[r2SCAN] IrNiO₄ (iridium nickel oxide) (space group I4₁md, no. 109), N at the O position (next to 2 Ir and 1 Ni), 1 of 16 replaced: density of states within about 0.4 eV of the Fermi level = 0.441 states/eV per atom, spin polarisation near the Fermi level = 17.66 %, net spin moment of the cell = 3.299 μB, largest spin moment on one atom = 1.067 μB
[r2SCAN] Rh-Sn compound Rh₃Sn₇ (space group Im3̄m, no. 229), neutral Sn monovacancy (7-fold site), periodic cell with 40 atoms: density of states within about 0.4 eV of the Fermi level = 0.353 states/eV per atom